HSE06 gives cubic Be3Mn4Si3O12Te (P-43n, #218) a largest magnitude of the magnetisation integrated over one Mn-centred atomic sphere of 4.13 μ_B.
r²SCAN+rVV10 predicts that LaRhBi2 (P4/nmm) has a saturation magnetization of 0.047 T and a spin polarization at the Fermi level of 7 %.